Calculated properties

r²SCAN gives the (100) surface of ScZrIn [I4mm] (8.2 Å film) a theoretical bandgap of 0.0 eV. HSE06 gives Ga₃PtSr [I4mm, no. 107] a near-Fermi-level density of states (DOS, window half-width ≈ 0.2 eV) of 0.354 states/eV per atom.